- ZrWCoSi₂ in I4̄m2: HISS DOS within ~0.2 eV of E_F 0.320 states/eV per atom, spin polarisation near the Fermi level -1.02 %, largest single-site spin moment (m_max) 1.937 μ_B
- AgCu₂ in Fd3̄m, neutral Ag vacancy (VAg), 24-atom cell: r2SCAN mean outward NN displacement Δr around the defect -0.014 angstrom, maximum change in position of a host atom 0.080 angstrom
- Ba₂TiSe₄ in I4/mmm, (100)-oriented surface, 4.9 Å film: r2SCAN calculated electronic band gap 1.2 eV
- YTi₂Al₄ in I4/mmm, (100)-oriented surface, 3.4 Å film: HSE06 calculated electronic band gap 0.0 eV
- BaAl₂Se₂Te₂ in Cccm, P on the Se site (PSe), 1 in 8: r2SCAN cell length a 6.519 angstrom, lattice parameter b 11.81 angstrom, c-axis lattice parameter 11.95 angstrom, doped-site bond distance d_avg, averaged over the 2 nearest neighbours 2.353 angstrom, change in cell volume per atom -0.381 %
- Mg₄IrPtSi₂ in P6̄m2: PBEsol DOS within ~0.4 eV of E_F 0.185 states/eV per atom
- Hf₂Zr₇ in P6̄2m, Nb on the Zr site (NbZr) (11-fold site), 1 in 21: PBEsol energy of substitution 0.5 eV
- La₃Al₂Ge₄ in C2/m: r2SCAN average nearest-neighbor distance for lanthanum atoms 3.123 angstrom
- AuIn₃SnSb in Pmm2: HISS DOS within ~0.4 eV of E_F 0.419 states/eV per atom
- AgGa₃As₂Se₂ in P4̄m2: BLYP calculated gap between the highest occupied and lowest unoccupied levels 0.025 eV
- Ti₂Al in Pnma, (010)-oriented surface, 9.0 Å film: r²SCAN+D3(BJ) workfunction 4.4 eV
- ScAg₈ in I4/mmm, neutral Ag vacancy (VAg) (next to 11 Ag and 1 Sc), 27-atom cell, Ag-rich: OFR2 (remark: doubtful: it includes the strain energy of another functional's geometry) E_form 0.9 eV